Computed values

TaWMoS6, 2D sheet by PET-OMAD-S (machine-learned potential) => lowest zone-center optical phonon frequency (negative if imaginary) 90.28 cm^-1
NiCu3 in R-3m, biaxially strained by +1% in the (0001) plane by MEAM (force field) => V/N 11.7 Å³ per atom
CoPd in P-6m2 by DFT-PBEsol => crystallographic density Dx 10.78 g/cm^3, ⟨dNN⟩ 2.596 angstrom, unit-cell edge length a 2.647 angstrom, c-axis lattice parameter 4.198 angstrom, average distance from the Co site to its 12 nearest neighbors 2.622 angstrom
K2TaNbO6 in P4/mmm, at 4 GPa by rSCAN (remark: doubtful) => harmonic average of the effective mass of holes over crystal directions 1.438 m₀
MnFe2Ni9 in Cmmm by DFT (LDA) => magnetic moment 1.18 μ_B/atom
YLi2B2C in I4/mmm by PET-OMat-S (machine-learned potential) => lowest zone-center optical phonon frequency (negative if imaginary) 110.0 cm^-1
zinc-blende ZnS in F-43m, biaxially strained by -1.5% in the (001) plane by Stillinger-Weber (force field) => lowest zone-center optical phonon frequency (negative if imaginary) 475.1 cm^-1
TaNb3As2P2 in Cm by PET-OMat-S (machine-learned potential) => incompressibility 176 GPa